Simulation summary

1. 180° ferroelectric domain wall on (100) in tetragonal Pb0.833Ca0.167TiO3, one random arrangement of 180 sites: LDA on r2SCAN+rVV10 geometries (remark: not checked against measurements; may not be converged with the cell's length) mean areal energy barrier for flat-wall motion over one step 189 mJ/m²
2. α-cristobalite SiO2 (101) with silanol number α_OH = 4.9 nm⁻² (single silanols), Mg atom (in HMgO; bonded to O, and to 3 O of the surface) of the adsorbed product of the step O-Mg(C5H5)* + H2O → O-Mg(OH)* + CpH (earlier: MgCp2 binds at O-H and loses Cp as CpH), coverage 0.61 per nm²: r2SCAN ΔSCF on r2SCAN+rVV10 geometries (remark: not checked against measurements; the product may have lower forms) core-level Mg 2p3/2 binding-energy shift (relative to Mg bonded to 10 C in gaseous MgCp2) 0.02 eV, initial-state part of the Mg 2p3/2 shift (relative to Mg bonded to 10 C in gaseous MgCp2) -0.11 eV, final-state (screening) part of the Mg 2p3/2 shift (relative to Mg bonded to 10 C in gaseous MgCp2) 0.13 eV
3. adsorbed CHCC on Ni(111): RPBE//rev-vdW-DF2 (remark: the same calculation in rev-vdW-DF2 missed its lab check) ΔE_form (ref. CH4(g) and H2(g)) 5.44 eV
4. gaseous [MnI2]2: r2SCAN-D4//PBE0-D3(BJ) (remark: a ground state's spin is unsure) energy of the undecet relative to the singlet 12.7 kJ/mol
5. Mg at the coincidence interface of Mo(110) with Ti-terminated TiN(111), one solute atom per 0.98 nm², matched at 14:13 surface cells, rotated by 0.8°, TiN strained by 0.2% and -2.7%: RPBE (remark: the same calculation in r2SCAN missed its lab check; an idealized interface, with no sites tried inside the TiN) Rice-Wang change in work of separation per solute atom, solute on the TiN fracture surface (negative if embrittling) -1.01 eV
6. alpha-GaN, F interstitial (F_i), charge -1, atom: Ga with 4 N at 1.97 to 2.02 Å and 1 F at 1.98 Å, 2.0 Å from the defect: r2SCAN ΔSCF (remark: such values missed their lab check, which had only other elements) Ga 2p core-level shift (CLS) referenced to the ideal bulk crystal -0.50 eV, initial-state Ga 2p binding-energy shift with respect to the pristine crystal -0.59 eV, final-state term of the Ga 2p CLS (referenced to the defect-free bulk) 0.09 eV
7. amorphous multicomponent oxide with In, Ga and Zn cations in a mole ratio of 4:2:3, hydroxyl's O at interstitial H (charge +1): r2SCAN (remark: such values missed their lab check; a learned potential made the glass; some sites aren't minima in HSE06; some sites include a lasting rearrangement of the glass) absolute value of C_Q(¹⁷O), averaged over 23 sites 5.21 MHz, minimum magnitude of the ¹⁷O quadrupolar coupling constant C_Q over 23 sites 3.26 MHz, ¹⁷O C_Q magnitude (max of 23 sites) 6.70 MHz, 1σ spread in the magnitude of C_Q(¹⁷O) across 23 sites 1.07 MHz, site-averaged magnitude of C_Q for ¹⁷O coordinated to 2 In and 1 Zn (6 sites) 4.79 MHz, size of the quadrupole coupling C_Q of ¹⁷O (mean over the 3 sites where it's bonded to 3 In) 5.85 MHz
8. free pair of neutral antimony and tantalum atoms, lowest electronic state found, relative to the separate atoms: scalar-relativistic ωB97M-V (remark: not checked against measurements) V(r = 0.9 Å) 449.6 eV, V(r = 1 Å) 286.3 eV
9. N(Al)2(Ga) dangling-bond defect near the interfaces of Si3N4 with the polar faces of Al0.25Ga0.75N, 0.8 Å into the Al0.25Ga0.75N from interface 2, the N face, (000-1), of Al0.25Ga0.75N against Si3N4, total charge 0, reaction: N-H + H′2 → N-H′ + HH′: r2SCAN (remark: one path at one site in one model; an end point may not be fully relaxed; the path dips below its end; not checked against measurements) energy of the reaction end point, taking the isolated charge-neutral passivated site plus H2(g) as zero 0.35 eV
10. Ti(C6H6)2 adsorbed on Al-terminated Al3Ti(110): optB88-vdW//rev-vdW-DF2 (remark: the same calculation in rev-vdW-DF2 missed its lab check on binding energies) ΔG_ads (harmonic approximation, 200 °C, 10 Pa) 0.43 eV, ΔG_ads (harmonic approximation, 300 °C, 10 Pa) 0.68 eV, ΔG_ads (harmonic approximation, 400 °C, 10 Pa) 0.94 eV
11. dication [Ru(C2H3N3)(OH)(H2O)4]²⁺ in water, octahedral, doublet, ligand bound by 1 ring N, protonated at ring N; ligand, in any protonation state: 1,2,3-triazole: B3LYP-D4/C-PCM with no outer waters max. harmonic vib. freq. 3803 1/cm
12. a-InGaZnO4 (cooling rate 3 K/ps), Zn atom (bonded to 4 O; 3.77 Å from the defect) at interstitial H (charge -1; as H on metal; nearest metals Ga at 1.7 Å, Zn at 1.9 Å, Ga at 2.4 Å, Ga at 2.6 Å and Ga at 3.2 Å): LAK on r2SCAN geometries (remark: such values missed their lab check; a learned potential made the glass; usually not the lowest form at this charge) C_Q(⁶⁷Zn) 15.3 MHz
13. amorphous Si3N4 with 4.3 NH2 and 4.3 NH per nm², reaction N-H* + Ru(tmm)(CO)3 → N-Ru(CO)3(tmm·H)* (Ru(tmm)(CO)3 = tricarbonyl(trimethylenemethane)ruthenium) at a full inhibitor layer of hexafluoroacetylacetone (enol) (bound by Hhfac + NH2* → C5HO2F6* + NH3; 1.7 per nm²), less one molecule per cell,, 1.16 nm² cell, gas at 10 Pa: transition-state theory on optB88-vdW//r2SCAN+rVV10 (remark: not checked against measurements; its edge-sharing tetrahedra may be unusually reactive; one patch of a glass that a learned potential made; the product can fall back, so it assumes a further step that takes 1 s; the slab has a lower form; with estimated vibrations) base-10 logarithm of the per-site net rate in s⁻¹ at 150 °C, assuming no competing reactions -6.5, base-10 logarithm of the per-site net rate in s⁻¹ at 250 °C, assuming no competing reactions -7.9, base-10 logarithm of the per-site net rate in s⁻¹ at 350 °C, assuming no competing reactions -8.8
14. hydroxylated monoclinic HfO2(-111), with 2.3 terminal OH and 2.3 bridging OH per nm², reaction (O)2HfCl2* + H2O → (O)2HfCl(OH)* + HCl (co-reactant's ligand exchange; following O-H* + HfCl4 → O-HfCl3* + HCl and then O-H* + O-HfCl3* → (O)2HfCl2* + HCl; the grafted Hf is bonded to two O of the surface), 1.31 nm² cell: r2SCAN+rVV10 (remark: the reference surface relaxed to a lower form) Hf-O bond length of the newly formed bond in the product 1.92 Å
15. amorphous SiO2 with one OH group to six Si (modelled as Si36O75H6), one Ar atom, at one cell's bottleneck, in a ring of 7 Si and 7 O atoms, centred 2.17 Å from the nearest atom of the undisturbed glass, closest contact Ar to O 2.69 Å: r2SCAN+rVV10 (remark: the glass is a bond-switching model) jump distance 4.4 Å, maximum net displacement of a glass atom in the jump over the barrier 0.5 Å, ΔE‡ for that one hop from the shallower to the deeper site (coarser settings) 0.28 eV, ΔE‡ for that one hop from the deeper to the shallower site (coarser settings) 1.13 eV
16. CH3CH2O on Br-precovered Mo(110) (5.3 Br/nm²), 1.12 nm² cell: rev-vdW-DF2 (remark: this method missed its lab check on clean surfaces; the layer rearranges into a higher form than its reference, and a lower one may exist) energy of formation from CH4(g), H2O(g) and H2(g) 0.28 eV, adsorption energy penalty vs. the clean surface (positive = weaker binding) 0.43 eV
17. vacant O site near the boundary between non-crystalline HfO2 and non-crystalline InGa3Zn2O8, 0.2 Å into the amorphous HfO2 from interface 1: r2SCAN (remark: one site in one model; shallow levels aren't counted; includes a wider rearrangement of the stack; a lower structure may be missing) stable defect charge from VBM to CBM of amorphous InGa3Zn2O8 2 e
18. PF3(ads) → PF2(ads) + F(ads) on hexagonal MoSi2(10-11) (Si termination): r2SCAN+rVV10//rev-vdW-DF2 (remark: not checked against measurements; the surface itself rearranges) surface reaction energy ΔE, each adsorbate in its own cell -0.83 eV
19. (103) ZrAl3 surface (I4/mmm), outer planes as cut: Zr/Al/Zr/Al at depths of 0.0/0.5/0.9/1.3 Å, axes: 4.0 × 4.0 × 17.3 Å: RPBE//rev-vdW-DF2 (remark: not checked against measurements) vacuum work function 3.24 eV; vs experiment: ZrAl3 (phase not stated): work function = 3.31 eV (1400 K, approximate)
20. polar o-phase of ZrO2 (Pca2₁), (011) film at 0% biaxial strain: r2SCAN+rVV10 average QTAIM atomic charge of Zr 2.69 e, average QTAIM atomic charge of O -1.35 e
21. 4H-SiC (P63mc), Si-site Zn (ZnSi), 4H polytype, charge 0, spin 1, on the hexagonal site of Si, about Cs symmetry, nucleus: Si with 4 C at 1.87 to 1.90 Å, 3.71 Å from the atom with the most spin, mean of 2 alike: r2SCAN on HSE06 geometries (remark: rough, as it's sensitive to the k-mesh; the isotropic part lacks core polarization) isotropic HFCC of ²⁹Si 10.9 MHz, anisotropic ²⁹Si hyperfine constant b (A∥ = a + 2b) -1.10 MHz
22. Mg/W co-substituted wurtzite AlN with cation-site fractions of 12.5% Mg and 4.17% W, stress-free, one quasi-random Al40Mg6W2N48 cell: r2SCAN+rVV10 (remark: the same calculation in HSE06 missed its lab check) calculated bandgap energy (counting any defect levels) 1.62 eV
23. amorphous In-Ga-Zn oxide (In:Ga:Zn = 1:1:4), Ga atom (bonded to 4 O; 2.85 Å from the defect) at interstitial H (charge -1; as a hydroxyl; nearest metals Zn at 2.4 Å, Zn at 2.5 Å, Ga at 2.5 Å, Ga at 2.8 Å and In at 3.2 Å): LAK on r2SCAN geometries (remark: such values missed their lab check; a learned potential made the glass; it may ionize in a larger cell; metals trap two of the electrons, and in HSE06 such forms are almost never as stable as charge +1; includes a lasting rearrangement of the glass) ⁷¹Ga quadrupolar coupling constant C_Q -12.7 MHz
24. zinc-blende CdS (F-43m), Ta on Cd's site: HSE06 emission bandwidth at room temperature for hole capture by a center of charge +2 0.44 eV
25. TiSi2 (Cmcm), Si on the Ti site (SiTi): LAK + defect scattering theory (remark: not checked against measurements) average residual resistivity per at.% over crystal directions, dilute limit 41.9 μΩ cm per at.%
26. an isolated pair of neutral Cr and Rb atoms, lowest electronic state found, head-on collision, by centre-of-mass energy: scalar-relativistic PBE0 (remark: not checked against measurements) minimum approach distance at an energy of 1000 eV 0.570 Å, minimum approach distance at an energy of 3000 eV 0.3929 Å
27. rock salt-type Ga0.75Sc0.25N:Y (12.5% of cations), stress-free, one quasi-random Ga30Sc12Y6N48 cell: PBEsol (remark: the same calculation in r2SCAN+rVV10 missed its lab check) energy relative to the wurtzite phase 321.6 meV per formula unit
28. first transition state in the aqueous cleavage of the B-O bond of [B(OH)2F-OSiH3]⁻ (a cluster model of borosilicate glass) by water (helped by H3PO4), 3 further explicit waters, etchant at 1 mol/L, dissociative path; at this point: B-O breaks: B3LYP-D4/C-PCM B(central)–O(leaving) bond length 1.969 Å, magnitude of the imaginary vibrational frequency 224 1/cm
29. polar orthorhombic (Pca21) Hf0.75Zr0.25O2 with uncompensated vacancies on 1.56% of the O sites, stress-free, one quasi-random Hf24Zr8O63 cell, uniform polarization reversal with the polar and spacer layers swapping roles: r2SCAN (remark: the same calculation in r2SCAN+rVV10 missed its lab check; another path to the same state is lower; real films switch at far lower fields) intrinsic coercive field from the maximum slope of the switching path, forward 14.2 MV/cm, intrinsic coercive field from max. dE/dP along the path, backward switching 13.8 MV/cm
30. NbRh (P4/mmm), r2SCAN structure: r2SCAN + Boltzmann transport with a constant mean free path (remark: this method missed its lab check; the lattice has imaginary phonons at 295 K in one or more functionals) initial slope dρ_H/dB of the ordinary Hall resistivity for B ∥ a at 295 K (negative if electron-like) 0.843 ×10⁻¹⁰ m³/C, low-field ordinary Hall coeff. (295 K, B ∥ c, n-type negative) 0.501 ×10⁻¹⁰ m³/C, ordinary Hall effect (OHE) coefficient averaged over orientations at 295 K (weak field, negative for electrons) 0.729 ×10⁻¹⁰ m³/C
31. gas-phase reaction MgCp(hmds) → MgCp + hmds, hmds: bis(trimethylsilyl)amido: CCSD(T)//PBE0-D3(BJ) (remark: not checked against measurements) bond dissociation enthalpy (BDE) at 298 K 408.3 kJ mol⁻¹
32. C2* → 2 C* on the Ir(111) surface: RPBE//rev-vdW-DF2 (remark: not checked against measurements) surface reaction energy ΔE, each adsorbate in its own cell -0.87 eV